DFT results

## tetragonal Cs2TaSCl5 in I4mm, No. 107
PET-MAD-S 1.6+D3(BJ) (machine-learned potential) results
lowest ω_opt(Γ) (< 0 if imaginary): 61.14 cm-1

## orthorhombic Sr2ZnO3 in Pnma, No. 62
MACE-MPA-0 (machine-learned potential) results
remark: without LO-TO splitting
maximum zone-center phonon frequency (no LO-TO splitting): 474 cm-1

## Ba3Bi2 in R-3
PET-OMat-S (machine-learned potential) results
Voigt–Reuss–Hill shear modulus: 12.43 GPa
modulus of elasticity (Hill average): 31.39 GPa
C11: 42.64 GPa
C12: 18.54 GPa
C13: 11.69 GPa
C33: 32.86 GPa

## In4Bi in P-3m1, -1.6% uniaxial strain along [1-100]
PBEsol results
remark: without LO-TO splitting
maximum zone-center phonon frequency (no LO-TO splitting): 117 cm-1